{"compound": "gas-phase abstraction Cu(iPr-amd) + OH → Cu(CH3CH(CH3)NC(CH3)NC(CH3)CH3) + H2O", "system": "iPr-amd: N,N'-diisopropylacetamidinate", "method": "ωB97X-D3(BJ)", "entropy of reaction at 298 K and 1 bar [J/(mol K)]": 1.9, "ΔZPE_rxn [kJ/mol]": -0.1}
{"compound": "gas-phase reaction Al(CH3)3 + SiF(OH)(OSiH3)2 → Al(OSiF(OSiH3)2)(CH3)2 + CH4", "system": "second reactant: a molecular model of a silanol beside a fluoride; surface modeled: silica", "method": "ωB97X-D3(BJ)", "remark": "the new group bends back onto the metal, which a surface may not allow", "entropy of reaction at 298 K and 1 bar [J/(mol K)]": -66.2, "ΔZPE_rxn [kJ/mol]": 6.3}
{"compound": "the gas-phase ligand exchange SiCl4 + Al(N(CH3)2)3 → SiCl3N(CH3)2 + Al(N(CH3)2)2Cl", "method": "ωB97X-D3(BJ)", "entropy of reaction at 298 K and 1 bar [J/(mol K)]": 38.5, "ΔZPE_rxn [kJ/mol]": 2.6}
{"compound": "the gas-phase ligand exchange SnCl4 + AlH(CH3)2 → SnHCl3 + Al(CH3)2Cl", "method": "ωB97X-D3(BJ)", "entropy of reaction at 298 K and 1 bar [J/(mol K)]": 12.3, "ΔZPE_rxn [kJ/mol]": 3.3}